First-principles data

At the HISS+SOC level, Zr₄CO₃ (Pm-3m, no. 221) (remark: doubtful: the cell and its end members may not have kept one structure) shows an excess enthalpy over a mechanical mixture of Fm-3m ZrC and Fm-3m ZrO of -110.9 meV/atom. According to MS2, Zr₂CO (P4/mmm, no. 123) (remark: doubtful: the cell and its end members may not have kept one structure) has an excess enthalpy over a mechanical mixture of Fm-3m ZrC and Fm-3m ZrO of -130.9 meV/atom.